crystal & system & functional & remark & mean ICOHP in the starting surface of the indium–phosphorus back bonds that remain intact, surface In subsequently bonded to 1 added I [eV] & mean ICOHP of remaining indium–phosphorus back bonds after the modification at surface In attached to 1 added I [eV] \\
\hline
I-covered InP(110) at a coverage of 4.1 I atoms/nm², starting from the clean surface & 1.47 nm² surface cell & r2SCAN+rVV10 & a rebuilt layer, which a real surface needn't reach; from a provisional projection & -4.62 & -4.22 \\